Calculated properties

compound, case, method, remark, reaction energy of the ligand's uptake [eV]
six-coordinated surface site of ScF3(100), "reaction Sc(CO)* + CO(g) → Sc(CO)2* at a top Sc atom (originally bonded to 6 F), A = 1.62 nm² per surface cell", rev-vdW-DF2//r²SCAN+rVV10, not checked against measurements; a state may be metastable, 0.66
β-PbF2(111), "reaction Pb* + F* + SiI4(g) → PbI* + SiFI3(g) at a top Pb atom (originally bonded to 7 F), 1.35 nm² cell", RPBE//r²SCAN+rVV10, not checked against measurements; may include a rearrangement of the surface, 0.04
α-AlF3 (01-12) surface with one additional AlF3 unit on it, "reaction Al(tfac)* + F* + Htfac(g) → Al(tfac)2* + HF(g) (tfac = trifluoroacetylacetonate) at the added Al atom (originally bonded to 5 F), A = 1.92 nm² per surface cell", HSE06-D3(BJ)//r²SCAN+rVV10, not checked against measurements; a state may be metastable, -0.85
HfF4(100) with an extra HfF4 formula unit, "reaction Hf(OCH3)* + F* + CH3OH(g) → Hf(OCH3)2* + HF(g) at the added Hf atom (originally bonded to 6 F), A = 1.52 nm² per surface cell", rev-vdW-DF2//r²SCAN+rVV10, not checked against measurements, 0.06
amorphous HfOF2, "reaction Hf* + F* + Hacac(g) → Hf(acac)* + HF(g) at a top Hf atom (originally bonded to 6 F), 1.39 nm² cell", r²SCAN+rVV10, not checked against measurements; one site of one small amorphous model, -0.63
chlorine-terminated m-HfO2(-111) with a Cl surface density of 9.2 nm⁻², "reaction Hf* + Cl* + Hacnac(g) → Hf(acnac)* + HCl(g) (acnac = 4-iminopent-2-en-2-olate) at a top Hf atom (originally bonded to 4 O and 3 Cl), A = 1.31 nm² per surface cell", HSE06-D3(BJ)//r²SCAN+rVV10, not checked against measurements; includes the strain of a crowded layer; may include a rearrangement of the surface, -1.15
fluorinated m-HfO2(-111) with 18.3 F/nm², "reaction Hf(PEt3)* + PEt3(g) → Hf(PEt3)2* at a top Hf atom (originally bonded to 6 F; already out on the surface, 6.3 Å from its lattice site), 1.31 nm² cell of a rebuilt version of the surface", rev-vdW-DF2//r²SCAN+rVV10, "not checked against measurements; crowded by its periodic images; the surface has many rebuilt forms, and lower ones may exist; the surface is metastable, as it has a lower form", -1.42
FeF3(01-12) at its fivefold site, "reaction Fe(CH3)2* + F* + Al(CH3)3(g) → Fe(CH3)3* + AlF(CH3)2(g) at a top Fe atom (originally bonded to 5 F), 1.33 nm² cell", RPBE//r²SCAN+rVV10, not checked against measurements; a state may be metastable; its electronic state is in doubt, -1.63
SnF4 (001), "reaction Sn(PEt3)* + PEt3(g) → Sn(PEt3)2* at a top Sn atom (originally bonded to 6 F), A = 1.65 nm² per surface cell", rev-vdW-DF2//r²SCAN+rVV10, not checked against measurements; a state may be metastable, 0.24
BaF2 (111), "reaction BaCl* + F* + SiCl4(g) → BaCl2* + SiFCl3(g) at a top Ba atom (originally bonded to 7 F), A = 1.48 nm² per surface cell", rev-vdW-DF2//r²SCAN+rVV10, not checked against measurements, -0.61
amorphous SiO2 with 1.4 free OH per nm², "reaction Si(acac)* + Hacac(g) → Si(acac)2* + H* (on O) at a top Si atom (originally bonded to 4 O), 1.45 nm² cell", HSE06-D3(BJ)//r²SCAN+rVV10, "not checked against measurements; a state may be metastable; another Si also takes a fifth neighbour, which the equation doesn't show; crowded by its periodic images; one patch of a glass that a learned potential made; the site is in a strained three-membered ring; the surface is metastable, as it has a lower form", -0.62
GaN(0001) with Cl:Ga(top) = 3:4, "reaction Ga(acac)* + Cl* + Hacac(g) → Ga(acac)2* + HCl(g) at a top Ga atom (originally bonded to 3 N and 2 Cl), A = 1.05 nm² per surface cell", rev-vdW-DF2//r²SCAN+rVV10, not checked against measurements; a state may be metastable; the polar slab has an unscreened field, 2.56
"fluorinated α-Al2O3(0001), θ(F) = 10.2 nm⁻²", "reaction Al* + F* + SiI4(g) → AlI* + SiFI3(g) at a top Al atom (originally bonded to 3 F and 3 O), 1.37 nm² cell of a rebuilt version of the surface", RPBE//r²SCAN+rVV10, "not checked against measurements; the surface has many rebuilt forms, and lower ones may exist", -0.38
CuCl (110), "reaction Cu(PEt3)* + PEt3(g) → Cu(PEt3)2* at a top Cu atom (originally bonded to 3 Cl), A = 1.60 nm² per surface cell", rev-vdW-DF2//r²SCAN+rVV10, "not checked against measurements; the whole slab distorted, so it may not be the real surface", -1.24
LaCl3 (10-10), "reaction La(acnac)2* + Cl* + Hacnac(g) → La(acnac)3* + HCl(g) (acnac = 4-iminopent-2-en-2-olate) at a top La atom (originally bonded to 8 Cl), A = 1.96 nm² per surface cell", r²SCAN+rVV10, not checked against measurements; a state may be metastable, 0.69
MgF2(110), "reaction Mg* + F* + C2H6(g) → Mg(C2H5)* + HF(g) at a top Mg atom (originally bonded to 5 F), 1.58 nm² cell", HSE06-D3(BJ)//r²SCAN+rVV10, not checked against measurements, 3.48
GaF3(01-12) with an extra GaF3 formula unit, "reaction Ga(NMe2)* + F* + Ga(NMe2)3(g) → Ga(NMe2)2* + GaF(NMe2)2(g) at the added Ga atom (originally bonded to 6 F), A = 2.01 nm² per surface cell", HSE06-D3(BJ)//r²SCAN+rVV10, not checked against measurements; a state may be metastable, -0.99
clean MgO(100), "reaction MgCl2(THF)* + THF(g) → MgCl2(THF)2* at a top Mg atom (originally bonded to 5 O), A = 1.41 nm² per surface cell", rev-vdW-DF2//r²SCAN+rVV10, not checked against measurements; a state may be metastable, -0.22